With BEEF-vdW, we obtain for Fe2Ni7 (space group P-31m, no. 162) (remark: doubtful: it includes the strain energy of another functional's geometry) a ΔEf of -0.02 eV per atom.